Computed values

## HfWO5 in Pmc21
GGA-PBEsol results
lattice constant a: 3.763 Å
lattice constant b: 6.220 Å

## Cd<sub>3</sub>MgZn<sub>2</sub>O<sub>6</sub> in P31m, (10-10) slab, 10.1 Å film
MACE-MPA-0 (machine-learned potential) results
surface energy: 0.58 J/m2

## ScAlN2 in Cm, Mg substituting for Sc (site 3 of 3), 1 in 6
r²SCAN results
substitution energy: 3.56 eV

## skutterudite CoAs<sub>3</sub>, neutral missing As atom, 32-atom cell
GGA-PBE results
remark: doubtful: the moment doesn't fit the electron count, so bands are partly filled on this k-mesh
net spin moment of the cell: 0.556 μB
largest spin moment on one atom: 0.192 μB

## Ta3NbC2 in P2/m
GGA-PBEsol results
density of states within about 0.4 eV of the Fermi level: 0.332 states/eV per atom

## ordered CdS<sub>0.6</sub>Se<sub>0.4</sub> in Cm
GGA-PBE results
lattice constant a: 14.15 Å
lattice constant b: 4.266 Å
lattice constant c: 10.45 Å
density: 4.939 g/cm³
mean distance to the nearest neighbour: 2.589 Å
β of the conventional cell: 119.6 °

## YSc2Al2N5 in C2/m
GGA-PBEsol results
hole mass (harmonic mean over directions): 0.412 m_e
energy of mixing from YSc4N5 and YAl4N5 in the C2/m structure: 63.94 meV/atom

## ordered RbCl<sub>0.5</sub>Br<sub>0.5</sub> in P4/mmm, (1 1 0) slab, 8.7 Å film
PET-MAD-S 1.6 (machine-learned potential) results
surface energy: 0.20 J/m2

## Co in Fm-3m, (0 0 1) slab, 8.7 Å film
WC results
net moment: 1.70 μB/atom

## LaYPd<sub>5</sub>Zn<sub>5</sub> in P3m1, neutral Zn on the Pd site (next to 3 La, 3 Pd and 6 Zn), 36-atom cell
GGA-PBEsol results
density of states within about 0.4 eV of the Fermi level: 0.432 states/eV per atom

## PbSbAsO<sub>6</sub> in P312
PBE0 results
computed band gap: 3.87 eV

## In<sub>2</sub>AlSb<sub>2</sub>As in Imm2, (0 1 0) slab, 13.3 Å film
GGA-PBEsol results
electron affinity: 4.11 eV

## Sc<sub>2</sub>Se<sub>2</sub>Te in R-3m, sheet, 2 layers
HSE results
ionization energy: 6.25 eV

## NbN in I4<sub>1</sub>md, (1 1 0) slab, 9.3 Å film
GGA-PBE results
computed smallest direct gap: 0.329 eV

## ordered Sc<sub>0.8</sub>Al<sub>0.2</sub>N in C2/m, (1 0 0) slab, 18.2 Å film
GGA-PBE results
work function: 3.20 eV

## K<sub>2</sub>As<sub>2</sub>SnS<sub>6</sub> in P-3, Cl substituting for S, 5.56% Cl
GGA-PBEsol results
lattice constant a: 6.733 Å
lattice constant c: 7.246 Å
mean distance from the doped site to its 2 nearest neighbours: 2.803 Å
change in volume per atom: 2.354 %